Within LDA, PtAl4Ga (P4/mmm) is found to have a density of states within about 0.2 eV of the Fermi level of 0.261 states/eV per atom.

fluorite-type SnO2 was studied in vdW-DF2, where its density of states within about 0.2 eV of the Fermi level equals 0.280 states/eV per atom, its mean Fermi velocity equals 1.543 10⁵ m/s, its shear modulus (Hill average) equals 45.09 GPa, its Young's modulus (Hill average) equals 123.5 GPa, its elastic constant C11 equals 406.1 GPa and its elastic constant C12 equals 34.52 GPa. Measurements on SnO2 (P42/mnm) find a Young's modulus of 236 GPa (298 K). Measurements on SnO2 (rutile, P42/mnm) find a shear modulus of 101.67 GPa (298 K, Hill average from single-crystal constants, ultrasonic pulse).

ScPd2Co (P4/mmm) was studied in GGA-PBEsol, where its density of states within about 0.2 eV of the Fermi level equals 1.020 states/eV per atom, its mean Fermi velocity equals 2.395 10⁵ m/s, its spin polarisation near the Fermi level equals -80.04 %, its shear modulus (Hill average) equals 70.61 GPa, its Young's modulus (Hill average) equals 185.2 GPa and its elastic constant C11 equals 214.4 GPa.

Within r²SCAN, TaIr2 (Fd-3m) is found to have a density of states within about 0.2 eV of the Fermi level of 1.181 states/eV per atom, a shear modulus (Hill average) of 133.4 GPa, a Young's modulus (Hill average) of 351.5 GPa, an elastic constant C11 of 454.9 GPa, an elastic constant C12 of 252.9 GPa and an elastic constant C44 of 160.8 GPa.

Within GGA-PBEsol, BaZrPd2Sb2 (P-3m1) is found to have a density of states within about 0.2 eV of the Fermi level of 0.517 states/eV per atom.

Sr2AgAuBi2 (P-4m2) (+2% strain applied along the [100] axis) was studied in r²SCAN, where its density of states within about 0.2 eV of the Fermi level equals 0.057 states/eV per atom, its energy relative to the unstrained cell equals 1.621 meV/atom and its uniaxial stress, positive in tension equals 0.835 GPa.

MnB2 (P6/mmm) (lattice fixed to that of NbB2) was studied in WC, where its density of states within about 0.2 eV of the Fermi level equals 0.524 states/eV per atom, its mean Fermi velocity equals 2.839 10⁵ m/s, its spin polarisation near the Fermi level equals 43.76 % and its largest spin moment on one atom equals 2.945 μB. Measurements on unstrained MnB2 (P6/mmm) find an ordered moment of 2.6 μB (for Mn, 77 K).

Mg2Ir2Ga3 (C2/m) (+2.4% biaxial strain in the (001) plane) was studied in r²SCAN, where its density of states within about 0.2 eV of the Fermi level equals 0.377 states/eV per atom and its mean in-plane stress, positive in tension equals 3.066 GPa.

Within PBEsol+D3(BJ)-ATM+SOC, MoSi2-type U2Mo is found to have a density of states within about 0.2 eV of the Fermi level of 2.299 states/eV per atom and a mean Fermi velocity of 2.024 10⁵ m/s.

Within GGA-PBEsol, Hf4N3 (R-3m) is found to have a density of states within about 0.2 eV of the Fermi level of 0.417 states/eV per atom.

La2CoAg (R-3m) was studied in MVS, where its density of states within about 0.2 eV of the Fermi level equals 0.484 states/eV per atom.

La2Cu2Au3 (C2/m) (external pressure of 1 GPa) was studied in WC, where its density of states within about 0.2 eV of the Fermi level equals 0.599 states/eV per atom.

Within r²SCAN, Fe2PtMn3Ni2 (R3m) (lattice fixed to that of Fe2CoMn3Ni2) is found to have a density of states within about 0.2 eV of the Fermi level of 0.757 states/eV per atom, a spin polarisation near the Fermi level of -55.75 % and a largest spin moment on one atom of 3.607 μB.

Sr2Pd2GeSi (P4mm) was studied in HSE, where its density of states within about 0.2 eV of the Fermi level equals 0.534 states/eV per atom.

Within r²SCAN, PtNi2Ga (I-4m2) (external pressure of 7.5 GPa) is found to have a density of states within about 0.2 eV of the Fermi level of 1.195 states/eV per atom and a mean Fermi velocity of 2.301 10⁵ m/s.

Within HISS+SOC, V3SnGe5 (C2) is found to have a density of states within about 0.2 eV of the Fermi level of 0.318 states/eV per atom.